Simulation summary

Compound & Space group & System & Functional & Remark & Result \\
\hline
initially bare tetragonal SrTiO3(001), TiO2-ended, after replacing 2.5 O per nm² by 2 Cl each & - & reaction O(surface) + 2 HCl(g) → 2 Cl(surface) + H2O(g), 1.21 nm² cell & RPBE//r²SCAN+rVV10 & not checked against measurements & coverage-averaged reaction energy, 0 → this coverage -1.27 eV; mean ΔE$_{rxn}$ from 0.8 nm⁻² up to this coverage -1.14 eV \\
Mo & Im-3m & free-standing 2.9 nm thick (110) film, 13 atomic layers, with 7.1 F atoms/nm² adsorbed in an ordered layer on the top face & r2SCAN & - & F height above the topmost atom of the film 1.53 angstrom; minimum distance between adsorbed F and its nearest Mo neighbor 2.10 angstrom \\
a-Ga-Zn-O (cation ratio Ga:Zn = 5:1) & - & O atom (neighbours Ga at 1.83 Å (which has 4 O), Ga at 1.90 Å (4 O), Zn at 1.95 Å (4 O)), pristine, quenched model 7 & LAK ΔSCF on r²SCAN geometries & not checked against measurements; a learned potential made the glass & ΔE$_{B}$(O 1s) with respect to the pristine-film O average -0.18 eV \\
bare Co(0001) & - & surface Co atom (bonded to 9 Co, and to C of the adsorbate; 0.1 Å above the adsorbate-free surface's top heavy atom; one of 3 alike) beside the adsorbed product of the step InMe3 → InMe2* + Me*, coverage 1.19 per nm² & r²SCAN on r²SCAN+rVV10 geometries & the product may have lower forms & ground-state q$_{Bader}$(Co) 0.11 e; Bader charge of Co with the core hole (hole charge included) -0.01 e; spin magnetic moment localised on the cobalt site in the ground state (GS) 1.81 Bohr magnetons; local spin moment m$_{s}$(Co) with the core hole present 0.49 Bohr magnetons \\
Si–O bond hydrolysis of Si(OH)$_{3}$-OH in water & - & associative mechanism in pure water, 6 extra explicit H2O, alternative to the lowest-energy path found & ωB97M-V/C-PCM//B3LYP-D4 & this method missed its lab check & overall free-energy barrier ΔG‡ (25 °C, largest climb from the reactants or any earlier minimum) 88.5 kJ/mol \\
monolayer WS$_{2}$ & - & one impact of a neutral 15 eV Ar atom, impinging along the normal 0.1 Å from the top atom (S), path 0.10 Å from S at the top and 1.73 Å from W sunk 1.6 Å below the top, 0 K substrate, snapshot at maximum force on the projectile & r²SCAN+rVV10 on r²SCAN geometries & not checked against measurements; one trajectory, not a mean & E$_{pot}$ relative to the resting slab plus the isolated projectile 7.61 eV \\
AlP (F-43m) with Si on 6.25% of the Al sites (1.5×10²¹ cm⁻³) & - & periodic array of neutral dopants, at the undoped r2SCAN lattice, no spin-orbit coupling & TASK on r²SCAN geometries & the same calculation in HSE06 missed its lab check & Fermi energy measured from the top of the valence band 2.889 eV; electron conductivity effective mass 0.470 m₀; bare free-carrier plasmon energy 2.11 eV \\
Pd2Si & P-62m & dissolved Ta, rich limits set by the pure elements or spontaneous vacancies, ignoring other compounds & PBEsol on r²SCAN geometries & not checked against measurements & activation energy for interstitial diffusion at equilibrium under Pd-rich conditions, referenced to the most stable site 4.39 eV; activation energy for interstitial diffusion at equilibrium under Si-rich conditions, referenced to the most stable site 4.02 eV \\
β-Si$_{3}$N$_{4}$(0001) with respective NH$_{2}$ and NH surface densities of 6.0 and 6.0 nm⁻² & - & reaction N-H* + B(OMe)3 → N-B(OMe)2* + MeOH (first ligand exchange), 1.50 nm² supercell & r²SCAN+rVV10 & - & vacuum-aligned highest occupied eigenvalue of the initial slab -4.24 eV; slab LUMO energy relative to vacuum before the reaction step -0.54 eV; change in the supercell dipole moment along the outward surface normal from the pre-reaction surface to the TS -0.49 e Å \\
HfO$_{2}$ & Pca2$_{1}$ & Sr$_{\mathrm{Hf}}$-N$_{\mathrm{O}}$ complex, charge 0, spin 1/2, on the O site with 3 Hf at a mean 2.10 Å, about C1 symmetry, nucleus: N with 1 O at 1.38 Å, 2 Hf at 2.16 to 2.17 Å and 1 Sr at 2.71 Å, part of the defect and with the most spin & HSE06 & the electron may be partly the host's own & smallest-magnitude principal value of the ¹⁴N hyperfine tensor -9.82 MHz; principal component of A(¹⁴N) with the second-largest magnitude -12.1 MHz; principal ¹⁴N hyperfine coupling constant of largest magnitude 107 MHz; core-polarization contribution to the ¹⁴N isotropic hyperfine coupling constant -39.4 MHz \\
clean Pd(111) & - & Xe atom (bonded to Pd of the surface) of reacted XeF2 (split into Xe (on Pd) and 2 × F (on Pd)), at a coverage of 0.95/nm² & PBEsol ΔSCF on r²SCAN+rVV10 geometries & not checked against measurements; other products may be lower & XPS chemical shift of Xe 3d5/2 vs. Xe bonded to 2 F in XeF$_{2}$(g) (adsorbate-free surface work function added) -4.61 eV \\
Sc_S in free-standing monolayer 2H-MoS$_{2}$ & - & - & HSE06 & such sites, shapes and spins missed their lab check & nearest-neighbor Sc–S distance in charge state +1 2.69 angstrom; q$_{Bader}$(Sc), charge state +1 1.54 e; net magnetic moment from spin at q = 0 1 Bohr magnetons; nearest-neighbor Sc–S distance in charge state 0 2.71 angstrom; q$_{Bader}$(Sc), charge state 0 1.50 e; net magnetic moment from spin at q = -1 0.0 Bohr magnetons \\